Computed values

* bare Cu(111), surface Cu atom (bonded to 9 Cu, and to Cl and Mo of the adsorbate; 0.1 Å above the adsorbate-free surface's top heavy atom; one of 2 alike) beside intact adsorbed MoCl5, coverage 1.14 per nm²: r²SCAN+rVV10 shortest Cu-Cu bond distance 2.50 Å, longest Cu–Cu bond 2.56 Å, Cu–Cl bond length to the adsorbate 2.33 Å, Cu–Mo bond length to the adsorbate 2.97 Å